Simulation summary

PBEsol gives the band of the wag of NH2 bonded to Hf and Si (one mode per cell) at the reacting site after the step N-H* + HfCl4 → N-HfCl3* + HCl on Si(100)-(2×1) surface made up of H–Si–Si–NH2 dimers with all NH2 groups on one side of the row (computational cell 1.2 nm² in area) (remark: the product may have lower forms) a harmonic wavenumber of 898 cm-1.